DFT results

* Pu2H2I3Br (P3m1): r2SCAN+rVV10 Pu-projected spin moment magnitude from a calculation with spin-orbit coupling 4.22 μB
* C10H10Cl2N2O (P-1): r2SCAN+rVV10 volume 10.7 Å³/atom
* CrH2P3O10·2H2O (P2/c): HSE06 theoretical minimum direct energy gap 5.46 eV
* BaBiO5As (C2/m): r2SCAN shifted to the HSE06 gap static index of refraction (electronic only) 1.96, high-frequency dielectric constant 3.85, index of refraction at 589 nm 2.01, static electronic birefringence 0.070, double refraction for 589 nm light 0.080, Abbe number 30
* Fe2CeGeO6 (C2/m): HSE06 theoretical minimum direct energy gap 2.08 eV
* ThSi2-type BaGe2 (I41/amd): r2SCAN spectral width of the indefinite-permittivity range 0.00 eV, ⟨ε_2^inter⟩ (800–2500 nm) 28
* InPdPt2 (P21/m): r2SCAN absolute value of eQV_zz/h at the indium nucleus 107 MHz, maximum indium nuclear quadrupole resonance (NQR) frequency 17.7 MHz
* CaCrTeO6 (P-31c): r2SCAN mean atoms-in-molecules (AIM) charge on Ca 1.69 e, mean atoms-in-molecules (AIM) charge on Cr 2.08 e, mean atoms-in-molecules (AIM) charge on Te 3.41 e, mean atoms-in-molecules (AIM) charge on O -1.20 e
* In2Cu3PdZr2 (P-4m2): r2SCAN unscreened Drude plasma frequency ħω_p 3.96 eV, ħω of the lowest plasmon 13.66 eV, solar absorptance of an opaque sample 50 %, luminous transmittance T_lum for a 10 nm thin film 35 %, spectral width of the indefinite-permittivity range 0.00 eV, ⟨ε_2^inter⟩ (800–2500 nm) 23
* Au2PtY (I4/mmm): r2SCAN Drude plasma energy ħΩ_p 5.06 eV, √⟨v_F²⟩ 7.30 ×10⁵ m/s, ρλ 15.1 ×10⁻¹⁶ Ω m², smallest intraband plasma frequency 4.89 eV, largest principal plasma frequency 5.14 eV, product of bulk resistivity and mean free path (ρ_0λ) along the optimal axis 15.0 ×10⁻¹⁶ Ω m²
* CaAg2Al2 (P4/nmm): r2SCAN silver 4d occupation number per atom 9.8, occupied Ag 4d band centre relative to E_F -5.60 eV, aluminum 3p occupation number per atom 2.6, occupied Al 3p band centre relative to E_F -2.57 eV
* CuNi12Ge3 (P4/mmm): r2SCAN G-modulus 90.7 GPa, modulus of elasticity in tension 238 GPa, Poisson ratio (ν) 0.31, theoretical density 9.33 g/cm³, inverse volume compressibility 210 GPa, universal elastic anisotropy index 0.60